At the HSE06 level, a random alloy of Cu2Zn0.75Mg0.25SiSe4 (space group Pmn21) shows a computed band-gap energy (incl. SOC) of 1.75 eV and a computed bowing parameter b of the energy gap of 0.11 eV. According to HSE06, B on Si's site next to P on Si's site in diamond cubic Si (space group Fd-3m) has an E_b (isolated defects minus complex) for p-type limit, E_F = E_v of 0.31 eV, an E_b (isolated defects minus complex) for E_F = E_v + E_g/2 of 0.30 eV, an E_b (isolated defects minus complex) for n-type limit, E_F = E_c of 0.31 eV and an E_b (isolated defects minus complex) for neutral defects of 1.45 eV. At the r2SCAN level, HoIrIn (0001) (space group P-62m, No. 189) (terminated by Ir2In3 over Ho3Ir and, on the other side, terminated by Ho3Ir over Ir2In3) shows a mean specific surface energy of 1.42 J m-2 and a mean surface stress (f_xx + f_yy)/2 (tension positive) of 0.8 N/m. According to r2SCAN with HSE06 band edges, the point defect v_Ir in IrS2 (space group Pnma, No. 62) (Wyckoff position 4c at (0.3, 0.25, 0.06)) (remark: further charges may be stable) has a N_unpaired (q = -1) of 2, a N_unpaired (q = -2) of 1 and a N_unpaired (q = -3) of 0.00. At the HSE06 level, a nearest-neighbor H_i–Sn_Ga pair in zinc-blende GaAs (space group F-43m, No. 216) shows a (2+/0) defect level above the top of the valence band of 0.44 eV and a (2+/0) defect level below the bottom of the conduction band of 0.91 eV. At the r2SCAN+rVV10 level, La6OsI10 (010) (space group P-1, No. 2) (terminated by I over I and LaI, from the bulk band edges) shows an electron affinity χ of 3.75 eV. According to r2SCAN with HSE06 band edges, the point defect Sb_Si in Ru2HfSi (space group Fm-3m, No. 225) has a (1+/0) defect level above the top of the valence band of 0.84 eV and a (1+/0) defect level below the bottom of the conduction band of 0.00 eV. According to r2SCAN+rVV10, Hg2CdSe3 (001) (space group Cc, No. 9) (terminated by 3 Se over Hg2Cd) has a work function Φ of 6.63 eV. According to r2SCAN, CuMgVO4 (space group Cmcm, No. 63) has an energy above the convex hull of 19 meV per atom, a cohesive energy of 5.37 eV atom⁻¹ and a density of 4.39 g/cm3. At the r2SCAN level, BaZn(CO3)2 (0001) (space group R-3, No. 148) (terminated by a half-occupied layer of Zn over CO3, from the bulk band edges) shows an ionization potential of 6.73 eV. At the r2SCAN level, perovskite BiRhO3 (100) (terminated by 2 O over Bi, from the bulk band edges) shows an electron affinity χ of 4.46 eV. At the r2SCAN level, the point defect v_O⁰ in high-temperature La2WO6 (Wyckoff 2a, (x, y, z) = (0, 0.01, 0.54), O-rich chemical potentials) shows an E_form of 5.12 eV. According to r2SCAN, Ag3SeF8 (001) (space group C222, No. 21) (terminated by a half-occupied layer of Ag over 2 F) has a work function Φ of 6.88 eV. According to HSE06, the (100) surface of Ba6Fe8S15 (space group I4/m) (ending in half a plane of Ba over 2 S, from the bulk band edges) has an ionization potential of 4.64 eV. According to r2SCAN+rVV10, ordered In2Se2.5S0.5 (100) (space group C2/m, No. 12) (terminated by InSe over Se) has a half the trace of the surface stress tensor (tensile positive) of 0.1 N/m. According to r2SCAN with HSE06 band edges, the point defect v_Ac in AcSF (space group P4/nmm, No. 129) (remark: further charges may be stable) has a no-phonon line energy for electron trapping by the defect in charge state -2 of 1.49 eV, a Franck-Condon shift d_FC for capture of an electron by a center of charge -2 of 0.85 eV, a mean phonon energy E_ph for capture of an electron by the -2 charge state of 25 meV, a S (Huang–Rhys, lower bound) for e⁻ capture at q = -2 of 34.1, a classical barrier for electron capture by multiphonon emission at a center of charge -2 of 0.12 eV and a peak photon energy emitted if electron capture by the -2 charge state is radiative of 0.63 eV.